{"formula": "MgCd2ZnO4", "sg": "Cm", "xc": "SevenNet-l3i5 (machine-learned potential)", "bulk modulus [GPa]": 106}
{"formula": "ScPd4As2", "sg": "P42/mnm", "xc": "PET-OMAD-S (machine-learned potential)", "bulk modulus [GPa]": 142}
{"formula": "ordered Cs1.5K0.5S", "sg": "P-4m2, #115", "xc": "PBEsol", "bulk modulus [GPa]": 16}
{"formula": "Cu3SbTe4", "sg": "I-42m, #121", "xc": "PET-OMat-S (machine-learned potential)", "bulk modulus [GPa]": 50}
{"formula": "ordered BaSn0.5Si0.5Ge", "sg": "Pc, #7", "xc": "PET-OMat-S (machine-learned potential)", "bulk modulus [GPa]": 39}
{"formula": "Ni3Pd4TiGe4", "sg": "P-42m, #111", "xc": "MACE-MPA-0 (machine-learned potential)", "bulk modulus [GPa]": 133}
{"formula": "Co3CsO6", "sg": "C2/m, #12", "xc": "SevenNet-l3i5 (machine-learned potential)", "bulk modulus [GPa]": 48}
{"formula": "In4AgY5", "sg": "P4/mmm, #123", "xc": "PBEsol", "bulk modulus [GPa]": 67}
{"formula": "Cu2In2TeS3", "sg": "C2", "xc": "PET-OMat-S (machine-learned potential)", "bulk modulus [GPa]": 57}
{"formula": "CuCo3", "sg": "P4/mmm, #123", "xc": "PET-OMat-S (machine-learned potential)", "bulk modulus [GPa]": 171}
{"formula": "Mn2LuC2", "sg": "Fddd, #70", "xc": "MACE-MPA-0 (machine-learned potential)", "bulk modulus [GPa]": 224}
{"formula": "PdPt3Cu2Al2", "sg": "Fmm2", "xc": "PBEsol", "bulk modulus [GPa]": 210}
{"formula": "ordered PbS0.25Se0.25Te0.5", "sg": "Cm, #8", "xc": "PET-OMAD-S (machine-learned potential)", "bulk modulus [GPa]": 45}
{"formula": "La2BaSe3", "sg": "P-3m1, #164", "xc": "PBEsol", "bulk modulus [GPa]": 63}
{"formula": "Ni3Sb2As2", "sg": "P21/c", "xc": "PET-OMat-S (machine-learned potential)", "bulk modulus [GPa]": 101}
{"formula": "Nb3KRb2O9", "sg": "P3m1, #156", "xc": "r2SCAN", "bulk modulus [GPa]": 105}